{"formula": "gas-phase dissociative electron attachment e⁻ + PhCHO → Ph⁻ + HCO", "case": "parent molecule: benzaldehyde", "xc": "PBE0-D3(BJ)//ωB97X-D3(BJ)", "remark": "not checked against measurements", "thermochemical threshold energy at 0 K [eV]": 3.26}
{"formula": "gas-phase dissociative electron attachment e⁻ + Ir(C5Me5)(cod) → Ir(C5Me5)⁻ + cod", "case": "cod: 1,5-cyclooctadiene", "xc": "r2SCAN-D4//ωB97X-D3(BJ)", "remark": "not checked against measurements", "thermochemical threshold energy at 0 K [eV]": 4.21}
{"formula": "gas-phase ion-pair formation e⁻ + Te(NHMe)2 → Te(NHMe)⁻ + NHMe⁺ (rearranged) + e⁻", "xc": "ωB97M-V//ωB97X-D3(BJ)", "remark": "not checked against measurements", "thermochemical threshold energy at 0 K [eV]": 6.40}
{"formula": "the gas-phase dissociative ionization e⁻ + iBu → C3H6⁺ + CH3 + 2 e⁻", "case": "parent molecule: isobutyl radical", "xc": "CCSD(T)//ωB97X-D3(BJ)", "remark": "not checked against measurements", "thermochemical threshold energy at 0 K [eV]": 10.58}